Computed values

Crystal & Space group & System & Method & Remark & Result \\
\hline
α-cristobalite SiO$_2$(101) at a surface fluorine density of 4.9 nm⁻² & - & ligand transfer F* + AlH(CH3)2 → H* + AlF(CH3)2, which hands H to a top Si atom (originally bonded to 3 O and 1 F), simulation cell with a 1.63 nm² cross-section parallel to the surface & r²SCAN+rVV10 & - & d(H–Si) of the new bond in the product 1.46 Å \\
zinc-blende BN & - & C-O pair (C$_{\mathrm{B}}$–O$_{\mathrm{N}}$), charge +1, spin 1/2, about C3v symmetry, nucleus: O with 3 B at 1.53 Å, part of the defect, 2.16 Å from the atom with the most spin & HSE & - & isotropic part of the ¹⁷O hyperfine tensor -109 MHz; anisotropic part b of the ¹⁷O hyperfine interaction (A∥ = a$_{iso}$ + 2b) -13.4 MHz; ¹⁷O C$_Q$ 7.61 MHz; EFG asymmetry parameter η 0.00; spin density integrated over the atom's Voronoi cell 0.081 electrons; integrated s spin density inside the atomic PAW sphere 0.012 electrons \\
bixbyite In$_2$O$_3$ & Ia$\bar{3}$ & Mg-N pair (Mg$_{\mathrm{In}}$–N$_{\mathrm{O}}$), charge +1, spin 1/2, on the In site with 6 O at a mean 2.19 Å, about C1 symmetry, nucleus: O with 1 N at 1.37 Å and 1 Mg at 2.12 Å, 1.37 Å from the atom with the most spin & HSE & - & isotropic part of the ¹⁷O hyperfine tensor -25.1 MHz; anisotropic part b of the ¹⁷O hyperfine interaction (A∥ = a$_{iso}$ + 2b) -41.9 MHz; ¹⁷O C$_Q$ -11.3 MHz; EFG asymmetry parameter η 0.64; spin density integrated over the atom's Voronoi cell 0.233 electrons; integrated s spin density inside the atomic PAW sphere 0.004 electrons \\
ordered Mg$_{0.25}$Zn$_{0.75}$Se & P$\bar{4}$3m & substitutional W on the Zn site (W$_{\mathrm{Zn}}$), chemically ordered alloy & r²SCAN & this charge state isn't settled & shortest W–Se separation, defect charge -1 2.55 Å; displacement of W from the lattice site in charge state -1 0.42 Å \\
Ge & - & Au substitutional (Au$_{\mathrm{Ge}}$), at the measured lattice, charge +1, atom: Ge with 3 Ge at 2.42 to 2.47 Å and 1 Au at 2.48 Å, 2.5 Å from the defect & r²SCAN ΔSCF & such values missed their lab check; the ground state's spin is unsure; one k-point can split like atoms by about 0.3 eV; less sure, as charge may have moved towards the hole & Ge 2p BE shift vs. pristine crystal -0.14 eV; screening contribution to the Ge 2p binding-energy shift with respect to the pristine crystal -0.26 eV \\
a-In–Ga–Zn–O with cation ratio In:Ga:Zn = 5:1:3 & - & Ga atom (neighbours O at 1.84, 1.89, 1.93 and 2.20 Å; H at 1.63 Å; nearest metal Zn at 2.89 Å; 1.63 Å from the defect) at an O vacancy holding two H (charge 0; as two H on metals; the missing O was bonded to 2 In, 1 Ga and 1 Zn; nearest metals Zn at 2.1 Å, Ga at 2.1 Å, In at 2.2 Å, In at 2.3 Å and In at 3.4 Å) & LAK on r²SCAN geometries & such values missed their lab check; a learned potential made the glass & ⁷¹Ga QCC (C_Q) 11.3 MHz; EFG asymmetry parameter η 0.42 \\
surface reaction AlH(CH$_3$)$_2$I* → Al(CH$_3$)$_2$I* + H* over η2-CuAl(001) (Al/Cu termination, b < c < a setting) & - & - & optB88-vdW//rev-vdW-DF2 & this method puts whole depositions too far uphill & ΔE$_{rxn}$ (species adsorbed separately) 0.01 eV \\
gas-phase dissociation NbPhF4⁺ → NbPhF3 + F⁺ & - & - & ωB97M-V//ωB97X-D3(BJ) & not checked against measurements & energy of dissociation at 0 K 13.53 eV \\
monoclinic Ga$_2$O$_3$ & - & Be-vacancy pair (Be$_{\mathrm{Ga}}$–V$_{\mathrm{O}}$), charge -1, at a 6-fold site of Ga and a 3-fold site of O, C1 but nearly Cs symmetry, atom: the defect's Be, with 3 O as neighbours & r²SCAN & - & on-site IFC along the stiffest principal axis (rest of the lattice fixed) 20.4 eV/Å²; on-site IFC (intermediate axis, other atoms fixed) 18.9 eV/Å²; on-site IFC (softest axis, other atoms fixed) 5.67 eV/Å² \\
rutile MgF$_2$ & - & W interstitial (W$_{\mathrm{i}}$) & r²SCAN with HSE06 band edges & a lower state may be missing; spin-orbit coupling matters here, and is left out; less sure for a partly filled d or f shell; an unsure finite-size correction; the host's gap may be too narrow & (4+/3+) defect level above the top of the valence band 2.31 eV; (4+/3+) defect level below the bottom of the conduction band 7.16 eV \\
germanium monovacancy near the interface of GeO$_2$ with the (001) face of germanium & - & z = 0.1 Å into a-GeO$_2$ (z = 0 at interface 2), bonding neighbors: 1 Ge, 3 O & r²SCAN & one site in one model; the defect moves or rebonds away from this site; includes a wider rearrangement of the stack; the carrier is trapped on other atoms nearby; not converged with the cell's size; the same calculation in HSE06 missed its lab check & effective U for charge state 0 2.64 eV \\
SrTiO$_3$ (amorphous) & - & reaction Ti-O + H2 → Ti-H + H-O of one molecule with one Ti-O bond, Ti–O scission at a site chosen as representative, 1.99 Å bond, target Ti bound to 5 O, leaving-group O shared by 2 Ti and 2 Sr at 86°, 97° and 101° to the cleaved bond & r²SCAN on r²SCAN+rVV10 geometries & barely checked against measurements; a learned potential made the glass; other bonds change too; probably about 0.2 eV too low, to judge by coupled cluster on molecules; the search is unsure in glasses with a metal; reducing the cations instead may be far more favourable & E$_{TS}$ (vs. free gas + empty glass) 1.87 eV \\
decomposition of adsorbed RuH$_2$(PF$_3$) to adsorbed RuH$_2$ and adsorbed PF$_3$ on Al/Ru-terminated RuAl(110) & - & - & harmonic transition-state theory on RPBE//rev-vdW-DF2 & the saddle has no imaginary mode on a rigid slab & log₁₀(k_−1/s⁻¹), reverse step, per site with θ = 1 for each reacting adsorbate, T = 300 °C 11.4 \\
indium gallium oxide (amorphous, 3 In per 1 Ga) & - & O atom (neighbours Ga at 1.86 Å (which has 5 O), Ga at 1.87 Å (5 O), In at 2.18 Å (5 O); 3.97 Å from the defect) at interstitial H (charge -1; as H on metal; nearest metals In at 1.8 Å, In at 1.9 Å, Ga at 2.8 Å, In at 3.1 Å and In at 3.4 Å) & LAK on r²SCAN geometries & such values missed their lab check; a learned potential made the glass; usually not the lowest form at this charge & ¹⁷O quadrupolar coupling constant C_Q 5.16 MHz; EFG asymmetry parameter η 0.34 \\
monoclinic ZrO2 & P21/c & Sr on Zr's site next to Ta on Zr's site, charge -1, atom: O with 1 Ta at 1.95 Å, 1 Zr at 2.00 Å and 1 Sr at 2.29 Å, 2.0 Å from the defect & r²SCAN ΔSCF & such values missed their lab check & O 1s core-level shift relative to the same site in the perfect crystal -0.17 eV; O 1s binding energy minus its site-averaged value in the defect-free lattice -0.39 eV; initial-state component of the oxygen 1s XPS chemical shift, referenced to the same crystallographic site in the defect-free host -0.22 eV; ΔE$_B$(O 1s) due to final-state effects (vs. the same site in the pristine host) 0.05 eV \\
3C-SiC:O (F-43m, 1.56% of Si sites, [O] = 7.6×10²⁰ cm⁻³) & - & periodic array of neutral dopants, at the undoped r2SCAN lattice, second-lowest competing form, site symmetry -43m & r²SCAN & not checked against measurements & relative energy with respect to the preferred configuration with site symmetry mm2 0.58 eV; average O nearest-neighbor distance 1.946 Å; off-centre displacement of oxygen 0.00 Å \\
layered hexagonal (held flat) AlN with Mg on 12.5% of the cation sites and Hf on 12.5% of the cation sites, with the dopants filling whole columns along c & - & stress-free, Al36Mg6Hf6N48 cell & GGA-PBEsol & the same calculation in HSE06 missed its lab check & calculated band-gap energy (counting any defect levels) 2.20 eV \\
TiI4 adsorbed on Si-terminated C54-TiSi2(111) precovered with 8.8 CH3 per nm² & - & 1.36 nm² cell & rev-vdW-DF2 & this method missed its lab check on clean surfaces; the surface itself rearranges; an adsorbed state may be short-lived; may include a further rebuilding of the surface; it binds differently on the clean surface & adsorption energy difference from the bare surface (positive if weaker) 0.88 eV \\
thermal ALD of CoSi2 on Co/Si-terminated CoSi2(110) from Co(Me-amd)2, then SiHCl3, then H2 & - & doses: 10 Pa for 2 s then 100 Pa for 10 s then 100 Pa for 10 s, with 5 s purges, Me-amd: N,N'-dimethylacetamidinate & a mean-field microkinetic model on optB88-vdW//rev-vdW-DF2 (worse than guessing on published processes) & this model missed its lab check; the model has no sink for the precursor's carbon, so any that stays limits growth; no growth of CoSi2, with solid Si3N4 favoured; that may be false, as this functional puts deposition too far uphill & net Co GPC at 100 °C 0.0072 atoms/nm²; net Si GPC at 100 °C 0.00 atoms/nm² \\
amorphous In-Ga-Zn oxide (In:Ga:Zn = 1:3:6) & - & Ga atom (bonded to 4 O at 1.83 to 1.87 Å), defect-free, quenched sample 8 & r²SCAN & such values missed their lab check; a learned potential made the glass & ⁷¹Ga QCC (C_Q) 14.0 MHz; EFG asymmetry parameter η 0.17 \\
SiO2 on Si0.75Ge0.25(110) strained to Si & - & O atom (bonded to 2 Si at 1.62 to 1.66 Å with an angle of 142°; 3.3 Å from the defect's centre; 0.9 Å into the amorphous SiO2 from the interface) at a Si dangling bond (backed by three Si, a centre of the Pb family) (charge 0; spin moment 1 μB; 0.8 Å into the Si0.75Ge0.25 from the interface) in a stack & HSE06 ΔSCF & atoms' shifts narrowly missed their lab check; one small model of the interface; the mean of any spin-split line & E$_B$ − ⟨E$_B$⟩ for O 1s (average taken inside the amorphous SiO$_2$ without the defect) -0.90 eV \\
Cl-terminated Si(100)-(2×1) (one Cl per dimer atom) & - & one impact of a neutral 5 eV Cl atom, normal incidence, impact parameter 1.91 Å to Si (1.2 Å below the top) and 0.14 Å to another Si (2.5 Å below the top), slab at 0 K, depths below the host's highest atom, negative above it & r²SCAN molecular dynamics & one trajectory, not a mean & projectile's kinetic energy 1.3 fs into the simulation 5.28 eV; projectile's kinetic energy 13 fs into the simulation 5.27 eV; projectile's kinetic energy 24.9 fs into the simulation 4.99 eV; projectile's kinetic energy 37.2 fs into the simulation 4.58 eV; projectile's kinetic energy 50 fs into the simulation 4.35 eV; projectile's kinetic energy 62.9 fs into the simulation 4.51 eV \\
zinc-blende GaAs & F-43m & Be on Ga's site next to a vacancy of As, charge +1, spin 1/2, about Cs symmetry, nucleus: Ga with 3 As at 2.40 to 2.41 Å, 4.22 Å from the atom with the most spin, mean of 2 alike & r²SCAN on HSE06 geometries & this charge is never the stable one; the isotropic part lacks core polarization; in a test radical the isotropic part was over 25% off the all-electron value & A$_{iso}$(⁶⁹Ga) 25.9 MHz; dipolar hyperfine coupling T(⁶⁹Ga) (A∥ = A$_{iso}$ + 2T) 15.3 MHz \\
otherwise clean AlN(10-10) & - & reaction Ga(C2H5)3(g) + NH2* → NH(Ga(C2H5)2)* + C2H6(g) (exchange with a surface group; the two bonds swap partners) at a surface Al atom, a neighbouring N bears H, 1.23 nm² cell & r²SCAN+rVV10 & - & new Ga-N bond length in the product 1.88 Å \\
Al(C$_2$H$_5$)$_3$ adsorbed on (111)-oriented, Al/Sc-terminated Al$_3$Sc after prior adsorption of 3.4 N(CH$_3$)$_2$ per nm² & - & 1.16 nm² of surface per periodic cell & optB88-vdW//rev-vdW-DF2 & the same calculation in rev-vdW-DF2 missed its lab check on clean surfaces & adsorbate binding energy (negative = attractive) -0.79 eV \\
Mo(C$_6$H$_6$)$_2$(a) → Mo(C$_6$H$_6$)(a) + C$_6$H$_6$(a) on Mo(110) precovered with 9.1 × 10¹⁴ NH/cm² & - & 1.75 nm² of surface per periodic cell & harmonic transition-state theory on rev-vdW-DF2 & this method missed its lab check on clean surfaces' barriers; the layer rearranges into a higher form than its reference, and a lower one may exist; the layer has a lower arrangement that the search missed; the barrier may be too high, as the path starts above the reactants' lowest state; the saddle has no imaginary mode on a rigid slab; DFT didn't follow the whole path; may be too fast, as any rise to the separated fragments isn't counted & log10(k$_1$/s⁻¹), forward step, T = 200 °C 2.0; log10(k$_1$/s⁻¹), forward step, T = 300 °C 3.8; log10(k$_1$/s⁻¹), forward step, T = 400 °C 5.0 \\
isolated Ir atom on a single WSe$_2$ layer & - & - & transition-state theory on PBEsol with r²SCAN+rVV10's prefactor & the same calculation in r2SCAN+rVV10 missed its lab check on barriers & single-path hopping rate in the most favorable direction at 25 °C 3.1e-08 s⁻¹; single-path hopping rate in the most favorable direction at 100 °C 0.00044 s⁻¹; single-path hopping rate in the most favorable direction at 250 °C 24 s⁻¹; single-path hopping rate in the most favorable direction at 400 °C 10000 s⁻¹ \\
ZrC & Fm-3m & Bi on Zr's site & r²SCAN & not checked against measurements & defect formation energy of dissolved Bi, chemical potentials fixed by bulk Bi and bulk Zr 7.99 eV \\
indium gallium oxide (amorphous, 2 In per 1 Ga) & - & O atom (bonded to 4 In; 3.26 Å from the defect) at an O vacancy holding two H (charge 0; as two H on metals; the missing O was bonded to 4 In; nearest metals In at 2.2 Å, In at 2.2 Å, In at 2.3 Å, In at 2.4 Å and Ga at 3.7 Å) & r²SCAN & not checked against measurements; a learned potential made the glass; with the core hole its sign may differ & O 1s BE shift (initial state only) vs. mean O BE of the defect-free film 0.00 eV; O 1s binding energy shift in the initial-state approximation, relative to the same atom without the defect -0.05 eV \\
step in which adsorbed MoF$_5$ and adsorbed SiCl$_3$ react to give adsorbed MoF$_4$ and adsorbed SiCl$_3$F on Si-terminated Mo$_5$Si$_3$(110) & - & - & rev-vdW-DF2 & a much lower path may exist; further bonds break past the saddle & d$_{TS}$(Mo-F), breaking bond 2.38 Å; F-Si bond length in the transition state (forming bond) 2.40 Å; absolute value of the transition-state imaginary frequency, frozen slab 220 1/cm; transition-state net Bader charge of the adsorbate -2.36 e; ZPE correction to the forward barrier -0.05 eV \\
RhCl3* → RhCl2* + Cl* on Al/Rh-terminated RhAl(110) with 5.9 Cl/nm² preadsorbed & - & surface cell area 1.01 nm² & optB88-vdW//rev-vdW-DF2 & the same calculation in rev-vdW-DF2 missed its lab check on clean surfaces' barriers; the saddle has no imaginary mode on a rigid slab & change in transition-state energy from the clean surface, with both energies relative to the gas 1.43 eV \\
4H-SiC & - & As-Cl pair (As$_{\mathrm{Si}}$–Cl$_{\mathrm{C}}$), 4H polytype, charge +1, spin 1/2, on the hexagonal site of C and the hexagonal site of Si, about Cs symmetry, nucleus: As with 3 C at 1.91 Å and 3 Si at 2.51 Å, part of the defect, 4.23 Å from the atom with the most spin & r²SCAN on HSE06 geometries & rough, as it's sensitive to the k-mesh; the isotropic part lacks core polarization; in a test radical the isotropic part was over 25% off the all-electron value & Fermi contact hyperfine constant of ⁷⁵As 9.18 MHz; ⁷⁵As anisotropic hyperfine constant b (A∥ = a + 2b) 0.10 MHz \\